a-Al2O3 with an OH site density of 7.2 sites/nm², reaction [C2H5S]* + MoO2Cl2 → Cl* + [C2H5S]MoO2Cl at a full inhibitor layer of ethanethiol (bound by EtSH + OH* → C2H5S* + H2O; 4.5 per nm²), supercell area 1.11 nm², p_gas = 10 Pa
functional: transition-state theory on r2SCAN+rVV10
remark: not checked against measurements; one patch of a glass that a learned potential made; the slab has a lower form; with estimated vibrations
common logarithm of the net per-site reaction rate in s⁻¹ at 250 °C, competition from other reactions ignored: 1.8
common logarithm of the net per-site reaction rate in s⁻¹ at 400 °C, competition from other reactions ignored: 1.0
common logarithm of the net per-site reaction rate in s⁻¹ at 550 °C, competition from other reactions ignored: 0.5

bare Ru(0001) surface, reaction [C2H5S]* + Ru(EtCp)2 → EtCp* + [C2H5S]Ru(EtCp) (Ru(EtCp)2 = bis(ethylcyclopentadienyl)ruthenium) at a full inhibitor layer of diethyl sulfide (bound by Et2S → C2H5S* + C2H5*; 2.5 per nm²), supercell area 1.57 nm², p_gas = 10 Pa
functional: transition-state theory on r2SCAN+rVV10
remark: not checked against measurements; from a constrained structure, not a true saddle; with estimated vibrations
common logarithm of the net per-site reaction rate in s⁻¹ at 150 °C, competition from other reactions ignored: -26.2
common logarithm of the net per-site reaction rate in s⁻¹ at 250 °C, competition from other reactions ignored: -20.5
common logarithm of the net per-site reaction rate in s⁻¹ at 350 °C, competition from other reactions ignored: -16.7

a-Si3N4 surface bearing 4.3 NH2 groups and 4.3 NH groups per nm², reaction [C5H7O2]* + TiCl4 → Cl* + [C5H7O2]TiCl3 at a full inhibitor layer of acetylacetone (enol) (bound by Hacac + NH2* → C5H7O2* + NH3; 3.4 per nm²), supercell area 1.16 nm², p_gas = 10 Pa
functional: transition-state theory on r2SCAN+rVV10
remark: not checked against measurements; a higher saddle may lie on the way; its edge-sharing tetrahedra may be unusually reactive; one patch of a glass that a learned potential made; the slab has a lower form; with estimated vibrations
common logarithm of the net per-site reaction rate in s⁻¹ at 150 °C, competition from other reactions ignored: -30.6
common logarithm of the net per-site reaction rate in s⁻¹ at 250 °C, competition from other reactions ignored: -24.7
common logarithm of the net per-site reaction rate in s⁻¹ at 350 °C, competition from other reactions ignored: -20.7

bare Mo(110) surface, reaction MoCl5 → MoCl4* + Cl* at a full inhibitor layer of hexafluoroacetylacetone (enol) (bound by Hhfac → C5HO2F6* + ½ H2; 2.6 per nm²), supercell area 1.54 nm², p_gas = 10 Pa
functional: transition-state theory on optB88-vdW//r2SCAN+rVV10
remark: not checked against measurements; from a constrained structure, not a true saddle; its electronic state is in doubt; the product can fall back, so it assumes a further step that takes 1 s; the top may be a constrained point on the way into the layer; with estimated vibrations
common logarithm of the net per-site reaction rate in s⁻¹ at 250 °C, competition from other reactions ignored: -8.1
common logarithm of the net per-site reaction rate in s⁻¹ at 400 °C, competition from other reactions ignored: -9.5
common logarithm of the net per-site reaction rate in s⁻¹ at 550 °C, competition from other reactions ignored: -10.3

a-HfO2 with an OH site density of 6.7 sites/nm², reaction [C4H10O3P]H* + Ru(EtCp)2 → [C4H10O3P]Ru(EtCp)* + EtCpH (Ru(EtCp)2 = bis(ethylcyclopentadienyl)ruthenium) at a full inhibitor layer of butylphosphonic acid (bound by BuPO3H2 + OH* → PC4H10O3* + H2O; 3.3 per nm²), supercell area 1.19 nm², p_gas = 10 Pa
functional: transition-state theory on r2SCAN+rVV10
remark: not checked against measurements; from a constrained structure, not a true saddle; one patch of a glass that a learned potential made; with estimated vibrations
common logarithm of the net per-site reaction rate in s⁻¹ at 150 °C, competition from other reactions ignored: -25.9
common logarithm of the net per-site reaction rate in s⁻¹ at 250 °C, competition from other reactions ignored: -21.3
common logarithm of the net per-site reaction rate in s⁻¹ at 350 °C, competition from other reactions ignored: -18.2

amorphous SiO2 with 4.1 OH per nm², reaction [CH2O3S]H* + RuO4 → [CH2O3S]ORuO2(OH)* at a full inhibitor layer of methanesulfonic acid (bound by MeSO3H + OH* → CH3SO3* + H2O; 3.4 per nm²), 1.45 nm² cell, gas at 10 Pa
functional: transition-state theory on rev-vdW-DF2//r2SCAN+rVV10
remark: not checked against measurements; an unconfirmed saddle; one patch of a glass that a learned potential made; the slab has a lower form; with estimated vibrations
common logarithm of the net per-site reaction rate in s⁻¹ at 150 °C, competition from other reactions ignored: -11.5
common logarithm of the net per-site reaction rate in s⁻¹ at 250 °C, competition from other reactions ignored: -9.3
common logarithm of the net per-site reaction rate in s⁻¹ at 350 °C, competition from other reactions ignored: -7.7

2×1-reconstructed Si(100) with both atoms of each dimer terminated by one H apiece, reaction HfCp(OMe)3 → Hf(C5H5)(OMe)2* + OMe* (opening one of the surface's Si-Si bonds; HfCp(OMe)3 = (cyclopentadienyl)trimethoxohafnium), supercell area 1.18 nm², p_gas = 10 Pa
functional: transition-state theory on optB88-vdW//r2SCAN+rVV10
remark: r2SCAN+rVV10 missed its lab check on sticking probabilities; a lower path may exist; the product can fall back, so it assumes a further step that takes 1 s; with estimated vibrations
common logarithm of the net per-site reaction rate in s⁻¹ at 150 °C, competition from other reactions ignored: -28.3
common logarithm of the net per-site reaction rate in s⁻¹ at 250 °C, competition from other reactions ignored: -26.2
common logarithm of the net per-site reaction rate in s⁻¹ at 350 °C, competition from other reactions ignored: -24.7
common logarithm of the net per-site reaction rate in s⁻¹ at 450 °C, competition from other reactions ignored: -23.7

bare W(110) surface, reaction MoO2Cl2 → MoO2Cl* + Cl* at a full inhibitor layer of dichlorodimethylsilane (bound by SiMe2Cl2 → SiC2H6* + 2 Cl*; 2.0 per nm²), less one molecule per cell,, supercell area 1.48 nm², p_gas = 10 Pa
functional: transition-state theory on optB88-vdW//r2SCAN+rVV10
remark: not checked against measurements; the product can fall back, so it assumes a further step that takes 1 s; with estimated vibrations
common logarithm of the net per-site reaction rate in s⁻¹ at 250 °C, competition from other reactions ignored: -2.1
common logarithm of the net per-site reaction rate in s⁻¹ at 400 °C, competition from other reactions ignored: -1.7
common logarithm of the net per-site reaction rate in s⁻¹ at 550 °C, competition from other reactions ignored: -1.4

bare Cu(111), reaction [C11H19O2]* + Hf(NMe2)4 → NMe2* + [C11H19O2]Hf(NMe2)3* (Hf(NMe2)4 = tetrakis(dimethylamido)hafnium) at a full inhibitor layer of 2,2,6,6-tetramethyl-3,5-heptanedione (enol) (bound by Hthd → C11H19O2* + ½ H2; 1.3 per nm²), 1.48 nm² cell, gas at 10 Pa
functional: transition-state theory on r2SCAN+rVV10
remark: not checked against measurements; a product has no bond to the surface, and might desorb; an unconfirmed saddle; the product can fall back, so it assumes a further step that takes 1 s; with estimated vibrations
common logarithm of the net per-site reaction rate in s⁻¹ at 150 °C, competition from other reactions ignored: 4.0
common logarithm of the net per-site reaction rate in s⁻¹ at 250 °C, competition from other reactions ignored: 0.1
common logarithm of the net per-site reaction rate in s⁻¹ at 350 °C, competition from other reactions ignored: -2.8

AlN(0001) with 75% of the surface Al atoms bearing NH2 and 25% bearing NH3, reaction N-H* + MoOF4 → N-MoF4(OH)*, supercell area 1.00 nm², p_gas = 10 Pa
functional: transition-state theory on r2SCAN+rVV10
remark: this method missed its lab check on sticking probabilities; a lower path may exist; includes a surface proton's move; other bonds change too; the polar slab has an unscreened field; the product can fall back, so it assumes a further step that takes 1 s; with estimated vibrations
common logarithm of the net per-site reaction rate in s⁻¹ at 150 °C, competition from other reactions ignored: 0.6
common logarithm of the net per-site reaction rate in s⁻¹ at 250 °C, competition from other reactions ignored: -2.0
common logarithm of the net per-site reaction rate in s⁻¹ at 350 °C, competition from other reactions ignored: -3.8
common logarithm of the net per-site reaction rate in s⁻¹ at 450 °C, competition from other reactions ignored: -5.0

pristine (100) surface of TiN, reaction [C4H9S]* + Mo(PhEt)2 → [C4H9S]Mo(PhEt)* + PhEt (Mo(PhEt)2 = bis(ethylbenzene)molybdenum) at a full inhibitor layer of butanethiol (bound by BuSH → C4H9S* + ½ H2; 5.6 per nm²), supercell area 1.78 nm², p_gas = 10 Pa
functional: transition-state theory on r2SCAN+rVV10
remark: not checked against measurements; a structure isn't fully relaxed; from a constrained structure, not a true saddle; its electronic state is in doubt; the final products' energy is unknown; the reference layer relaxed to a lower form; with estimated vibrations
common logarithm of the net per-site reaction rate in s⁻¹ at 150 °C, competition from other reactions ignored: -66.0
common logarithm of the net per-site reaction rate in s⁻¹ at 250 °C, competition from other reactions ignored: -53.7
common logarithm of the net per-site reaction rate in s⁻¹ at 350 °C, competition from other reactions ignored: -45.3

bare Pt(111) surface, reaction HfCp2Me2 → Hf(C5H5)Me2* + C5H5* (HfCp2Me2 = bis(cyclopentadienyl)dimethylhafnium), supercell area 1.07 nm², p_gas = 10 Pa
functional: transition-state theory on r2SCAN+rVV10
remark: this method missed its lab check on sticking probabilities; a higher saddle may lie on the way; a lower, reacted state exists; its electronic state is in doubt; the product can fall back, so it assumes a further step that takes 1 s
common logarithm of the net per-site reaction rate in s⁻¹ at 150 °C, competition from other reactions ignored: 4.1
common logarithm of the net per-site reaction rate in s⁻¹ at 250 °C, competition from other reactions ignored: 4.1
common logarithm of the net per-site reaction rate in s⁻¹ at 350 °C, competition from other reactions ignored: 4.0
common logarithm of the net per-site reaction rate in s⁻¹ at 450 °C, competition from other reactions ignored: 3.1

amorphous Si2N2O with 1.7 NH2, 3.4 OH and 3.4 NH per nm², reaction C3H9OSi* + H* → C3H10OSi at a full inhibitor layer of (dimethylamino)trimethylsilane (bound by SiMe3(NMe2) + H* → SiC3H9* + C2H7N; 2.5 per nm²), 1.18 nm² cell
functional: transition-state theory on rev-vdW-DF2//r2SCAN+rVV10
remark: r2SCAN+rVV10 missed its lab check on layers' densities and losses; an upper limit; from a constrained structure, not a true saddle; its edge-sharing tetrahedra may be unusually reactive; one patch of a glass that a learned potential made; the loss may only thin the layer; the slab has a lower form; with estimated vibrations
common logarithm of the net per-site reaction rate in s⁻¹ at 150 °C, competition from other reactions ignored: -27.0
common logarithm of the net per-site reaction rate in s⁻¹ at 250 °C, competition from other reactions ignored: -19.3
common logarithm of the net per-site reaction rate in s⁻¹ at 350 °C, competition from other reactions ignored: -14.0
common logarithm of the net per-site reaction rate in s⁻¹ at 450 °C, competition from other reactions ignored: -10.2

Cu2O(100) with 5.6 bridging OH/nm² (model of native copper oxide), reaction O-H* + HfCl4 → O-HfCl3* + HCl at a full inhibitor layer of butanethiol (bound by BuSH + OH* → C4H9S* + H2O; 5.6 per nm²), less one molecule per cell,, supercell area 1.43 nm², p_gas = 10 Pa
functional: transition-state theory on rev-vdW-DF2//r2SCAN+rVV10
remark: not checked against measurements; with estimated vibrations
common logarithm of the net per-site reaction rate in s⁻¹ at 150 °C, competition from other reactions ignored: -10.7
common logarithm of the net per-site reaction rate in s⁻¹ at 250 °C, competition from other reactions ignored: -8.7
common logarithm of the net per-site reaction rate in s⁻¹ at 350 °C, competition from other reactions ignored: -7.4

a-TiO2 with an OH site density of 4.1 sites/nm², reaction O-[C6H11]* + MoO2Cl2 → O-MoOCl2(O[C6H11])* at a full inhibitor layer of 3-hexyne (bound by hexyne + H* → C6H11*; 2.7 per nm²), less one molecule per cell,, supercell area 1.46 nm², p_gas = 10 Pa
functional: transition-state theory on r2SCAN+rVV10
remark: not checked against measurements; one patch of a glass that a learned potential made; the product can fall back, so it assumes a further step that takes 1 s; with estimated vibrations
common logarithm of the net per-site reaction rate in s⁻¹ at 250 °C, competition from other reactions ignored: -6.1
common logarithm of the net per-site reaction rate in s⁻¹ at 400 °C, competition from other reactions ignored: -5.2
common logarithm of the net per-site reaction rate in s⁻¹ at 550 °C, competition from other reactions ignored: -6.5

wurtzite CoO(0001) with 5.7 bridging OH per nm² (a model of cobalt's native oxide), carrying the product of MoCl5 → MoCl4* + Cl*, reaction MoCl4* + H2 → MoHCl3* + HCl, supercell area 1.40 nm², p_gas = 10 Pa
functional: transition-state theory on r2SCAN+rVV10
remark: not checked against measurements; a lower path may exist; a spin crossing wasn't calculated; other bonds change too; the precursor's own reaction is doubtful
common logarithm of the net per-site reaction rate in s⁻¹ at 150 °C, competition from other reactions ignored: -10.0
common logarithm of the net per-site reaction rate in s⁻¹ at 250 °C, competition from other reactions ignored: -7.1
common logarithm of the net per-site reaction rate in s⁻¹ at 350 °C, competition from other reactions ignored: -5.2
common logarithm of the net per-site reaction rate in s⁻¹ at 450 °C, competition from other reactions ignored: -3.9

H-terminated Si0.5Ge0.5(100)-(2×1) (one H per dimer atom), reaction Ge-H* + SiH3Me → Ge-SiH2Me* + H2 (SiH3Me = methylsilane), supercell area 1.22 nm², p_gas = 10 Pa
functional: transition-state theory on r2SCAN+rVV10
remark: this method missed its lab check on sticking probabilities; one random arrangement of the alloy
common logarithm of the net per-site reaction rate in s⁻¹ at 150 °C, competition from other reactions ignored: -19.6
common logarithm of the net per-site reaction rate in s⁻¹ at 250 °C, competition from other reactions ignored: -15.5
common logarithm of the net per-site reaction rate in s⁻¹ at 350 °C, competition from other reactions ignored: -12.7
common logarithm of the net per-site reaction rate in s⁻¹ at 450 °C, competition from other reactions ignored: -10.7

a-WO3 surface (4.1 OH nm⁻²) representing the native oxide of tungsten, reaction O-H* + Hf(MeCp)2Me(OMe) → O-Hf(MeCp)2Me* + MeOH (Hf(MeCp)2Me(OMe) = methoxo(methyl)bis(methylcyclopentadienyl)hafnium), supercell area 1.46 nm², p_gas = 10 Pa
functional: transition-state theory on r2SCAN+rVV10
remark: this method missed its lab check on sticking probabilities; an upper limit; no saddle was found; one patch of a glass that a learned potential made
common logarithm of the net per-site reaction rate in s⁻¹ at 150 °C, competition from other reactions ignored: 4.1
common logarithm of the net per-site reaction rate in s⁻¹ at 250 °C, competition from other reactions ignored: 4.1
common logarithm of the net per-site reaction rate in s⁻¹ at 350 °C, competition from other reactions ignored: 4.0
common logarithm of the net per-site reaction rate in s⁻¹ at 450 °C, competition from other reactions ignored: 4.0

a-Ta2O5 with an OH site density of 4.7 sites/nm², reaction AcOH* → AcOH at a full inhibitor layer of acetic acid (bound by AcOH + OH* → C2H3O2* + H2O; 3.9 per nm²), slab cell with a surface area of 1.27 nm²
functional: transition-state theory on HSE06-D3(BJ)//r2SCAN+rVV10
remark: r2SCAN+rVV10 missed its lab check on layers' densities and losses; an unconfirmed saddle; one patch of a glass that a learned potential made; the loss may only thin the layer; the saddle may be that of another motion; the slab has a lower form; with estimated vibrations
common logarithm of the net per-site reaction rate in s⁻¹ at 150 °C, competition from other reactions ignored: 1.8
common logarithm of the net per-site reaction rate in s⁻¹ at 250 °C, competition from other reactions ignored: 4.0
common logarithm of the net per-site reaction rate in s⁻¹ at 350 °C, competition from other reactions ignored: 5.5
common logarithm of the net per-site reaction rate in s⁻¹ at 450 °C, competition from other reactions ignored: 6.6

amorphous MoO3 with 4.1 OH per nm² (a model of molybdenum's native oxide), reaction O-H* + MoO2Cl2 → O-MoO2Cl* + HCl at a full inhibitor layer of aniline (bound by aniline + OH* → C6H6N* + H2O; 2.7 per nm²), 1.46 nm² cell, gas at 10 Pa
functional: transition-state theory on rev-vdW-DF2//r2SCAN+rVV10
remark: not checked against measurements; from a constrained structure, not a true saddle; one patch of a glass that a learned potential made; with estimated vibrations
common logarithm of the net per-site reaction rate in s⁻¹ at 250 °C, competition from other reactions ignored: -2.9
common logarithm of the net per-site reaction rate in s⁻¹ at 400 °C, competition from other reactions ignored: -2.5
common logarithm of the net per-site reaction rate in s⁻¹ at 550 °C, competition from other reactions ignored: -2.2